First-principles data

We ran PET-OMat-S (machine-learned potential) on LaNiRhSn₂ in No. 129 and found that its G_Hill is 35.63 GPa, its polycrystalline Young's modulus (Hill) is 95.32 GPa, its C11 is 144.5 GPa, its C12 is 63.34 GPa, its C13 is 83.61 GPa and its C33 is 132.1 GPa.
We ran DFT-HSE06 on Ca₂RuH₆ in No. 225 and found that its G_Hill is 45.43 GPa, its polycrystalline Young's modulus (Hill) is 109.6 GPa, its C11 is 133.5 GPa, its C12 is 26.55 GPa, its C44 is 40.73 GPa and its isotropic Poisson ratio (VRH) is 0.206.
We ran MACE-MPA-0 (machine-learned potential) on YLu₃Ni₁₆Cd₄ in No. 215 and found that its G_Hill is 55.75 GPa, its polycrystalline Young's modulus (Hill) is 146.3 GPa, its frequency of the highest optical mode at Γ in the computed cell is 257.0 cm-1, its ΔH_mix relative to YNi₄Cd (F4̄3m) and LuNi₄Cd (F4̄3m) is 0.002 meV atom⁻¹, its isotropic Poisson ratio (VRH) is 0.312 and its speed of sound (longitudinal, polycrystalline) is 4.589 km/s.
We ran DFT (LDA) on Cs₂NiBrCl₅ in No. 107 and found that its G_Hill is 8.97 GPa, its polycrystalline Young's modulus (Hill) is 23.18 GPa, its C11 is 32.67 GPa and its C12 is 9.89 GPa.
When MgRh₂ in No. 194 is calculated with PET-OMAD-S (machine-learned potential), the G_Hill is 53.15 GPa, the polycrystalline Young's modulus (Hill) is 144.5 GPa, the C11 is 280.4 GPa, the C12 is 133.9 GPa, the C13 is 108.6 GPa and the C33 is 282.2 GPa.
We ran PET-MAD-S 1.6 (machine-learned potential) on Sr₇Ca₃ in No. 2 and found that its G_Hill is 10.98 GPa, its polycrystalline Young's modulus (Hill) is 25.31 GPa, its isotropic Poisson ratio (VRH) is 0.153, its speed of sound (longitudinal, polycrystalline) is 3.397 km/s, its polycrystalline shear wave velocity is 2.175 km/s and its Debye temperature from elastic constants is 190.0 K.
When HfZr₂MoC₄ in No. 160 is calculated with MACE-MPA-0 (machine-learned potential), the G_Hill is 175.2 GPa, the polycrystalline Young's modulus (Hill) is 437.7 GPa, the C11 is 507.4 GPa, the C12 is 170.8 GPa, the C13 is 187.2 GPa and the C33 is 517.2 GPa.
We ran DFT-PBEsol on Rb₂ScSbTe₄ in No. 10 and found that its G_Hill is 17.63 GPa, its polycrystalline Young's modulus (Hill) is 44.37 GPa, its frequency of the highest optical mode at Γ in the computed cell is 206.4 cm-1, its isotropic Poisson ratio (VRH) is 0.258, its speed of sound (longitudinal, polycrystalline) is 3.267 km/s and its polycrystalline shear wave velocity is 1.865 km/s.
When Sc₂FeRuCo₄C₂ in No. 139 is calculated with MACE-MPA-0 (machine-learned potential), the G_Hill is 82.22 GPa, the polycrystalline Young's modulus (Hill) is 212.5 GPa, the frequency of the highest optical mode at Γ in the computed cell is 527.6 cm-1, the ΔH_mix relative to ScRuCo₂C (P4/mmm) and ScFeCo₂C (P4/mmm) is -0.465 meV atom⁻¹, the isotropic Poisson ratio (VRH) is 0.292 and the speed of sound (longitudinal, polycrystalline) is 6.174 km/s.
When MgHgSe2 in Cm is calculated with DFT-PBEsol, the G_Hill is 14.28 GPa, the polycrystalline Young's modulus (Hill) is 39.03 GPa, the isotropic Poisson ratio (VRH) is 0.367, the speed of sound (longitudinal, polycrystalline) is 3.427 km/s, the polycrystalline shear wave velocity is 1.573 km/s and the Debye temperature from elastic constants is 174.7 K.
When Cu₄Ge₂Te₃Se₃ in No. 1 is calculated with MACE-MPA-0 (machine-learned potential), the G_Hill is 17.12 GPa, the polycrystalline Young's modulus (Hill) is 45.70 GPa, the frequency of the highest optical mode at Γ in the computed cell is 227.4 cm-1, the ΔH_mix relative to Cu₂GeSe₃ (Cmc21) and Cu₂GeTe₃ (Cmc21) is -1.080 meV atom⁻¹, the isotropic Poisson ratio (VRH) is 0.335 and the speed of sound (longitudinal, polycrystalline) is 3.495 km/s.
When Nb₆CuP₂ in No. 189 is calculated with MACE-MPA-0 (machine-learned potential), the G_Hill is 64.80 GPa, the polycrystalline Young's modulus (Hill) is 175.7 GPa, the C11 is 260.4 GPa, the C12 is 155.6 GPa, the C13 is 174.2 GPa and the C33 is 312.7 GPa.